Computed values

[DFT (PBEsol)] rhombohedral Ba-Pt compound BaPt3 (R-3m), (11-20) surface, film thickness 6.8 Å: vacuum work function = 4.00 eV
[WC] tetragonal niobium nickel silicide NbNiSi2 (P4/nmm), (100) surface, film thickness 8.9 Å: vacuum work function = 4.62 eV
[DFT (PBEsol)] orthorhombic Pd-Cu-Zn compound Pd6CuZn2 (Fmmm), (100) surface, film thickness 4.0 Å: vacuum work function = 5.12 eV
[HSE12s] cementite-type Cr3C, (010) surface, film thickness 9.9 Å: vacuum work function = 4.44 eV
[AM05] MgV5Ru6, (001) film, about 13 Å thick ({110} on the underlying cubic axes): vacuum work function = 4.51 eV
[r2SCAN meta-GGA] orthorhombic calcium scandium hafnium nitride CaScHf2N4 (Imma), (110) surface, film thickness 4.6 Å: vacuum work function = 2.54 eV
[rVV10] monoclinic HfTaS2Se2 (C2/m), free-standing 2D crystal, N = 2 layers: vacuum work function = 5.14 eV
[DFT (PBEsol)] monoclinic Ag2InSe2S (Cc), (010) surface, film thickness 6.2 Å: vacuum work function = 5.70 eV
[BEEF-vdW] tetragonal cadmium tin telluride CdSn4Te5 (I4/mmm), (110) surface, film thickness 9.4 Å: vacuum work function = 4.26 eV
[HSEsol] rhombohedral Ba2Pt6GeAs (R-3m), (11-20) surface, film thickness 6.7 Å: vacuum work function = 4.43 eV
[GAM] Nb4GeSe8 (C2/m), sheet, 1 layer: vacuum work function = 5.29 eV
[HSE06 hybrid DFT] tetragonal Y-Rh-Pd compound Y5RhPd4 (P4/mmm), (101) surface, film thickness 10.1 Å: vacuum work function = 3.47 eV
[r2SCAN meta-GGA] CrAl3, (0001) film, about 9 Å thick (remark: doubtful): vacuum work function = 4.37 eV
[DFT (PBEsol)] trigonal tantalum molybdenum nitride TaMo2N3 (P-31m), (10-10) surface, film thickness 8.6 Å: vacuum work function = 3.87 eV
[DFT (PBEsol)] SrPdNiZn (R3m), (11-20) surface, 4.3 Å film: vacuum work function = 3.85 eV
[DFT (PBEsol)] trigonal Pt-Pd-Cu compound Pt3Pd2Cu (P-3m1), (10-10) surface, film thickness 7.1 Å: vacuum work function = 5.39 eV
[BLYP] hexagonal scandium niobium carbide ScNbC2 (P63/mmc), (11-20) surface, film thickness 6.4 Å: vacuum work function = 2.83 eV
[DFT (PBEsol)] tetragonal platinum palladium germanide Pt4Pd5Ge4 (I4/m), (101) surface, film thickness 3.7 Å: vacuum work function = 4.73 eV
[DFT (PBEsol)] tetragonal hafnium nickel silicide HfNi2Si2 (I4/mmm), (100) surface, film thickness 7.4 Å: vacuum work function = 4.76 eV
[HSE06 hybrid DFT] LaRh4Sn6 (I-42m), (001) surface, 4.8 Å film: vacuum work function = 4.55 eV
[r2SCAN meta-GGA] NbNiGe (I4/mmm), (001) surface, 12.9 Å film: vacuum work function = 3.33 eV
[r2SCAN+SOC] tetragonal Ta-Ga compound Ta5Ga3 (I4/mcm), (100) surface, film thickness 10.2 Å: vacuum work function = 4.47 eV
[PBEsol+SOC] tetragonal Rh-Co-Ga compound Rh3CoGa4 (P4/mmm), (110) surface, film thickness 4.2 Å: vacuum work function = 4.84 eV
[DFT-LDA] tetragonal Rh-Ni compound RhNi (I41/amd), (100) surface, film thickness 5.4 Å (remark: doubtful): vacuum work function = 5.33 eV